When In incorporated on the Al sublattice (InAl) (site 1 of 3) in Cu<sub>4</sub>ZnAl<sub>3</sub> (No. 51) (1 in 12) is calculated with PET-OMat-S (machine-learned potential), the substitution energy is 0.95 eV. We ran r2SCAN+SOC on TiAl<sub>7</sub> (No. 10) and found that its density of states within about 0.4 eV of the Fermi level is 0.448 states/eV per atom. When a (101) slab of Ti<sub>3</sub>MoCu<sub>2</sub> (No. 123) (11.8 Å film) is calculated with r2SCAN+SOC, the surface energy is 2.39 J/m2. When a neutral Li interstitial defect (Li<sub>i</sub>) in In<sub>2</sub>Ga<sub>5</sub>Sb<sub>7</sub> (No. 1) (28-atom cell) is calculated with DFT (r2SCAN), the largest shift of a host atom is 0.152 Å.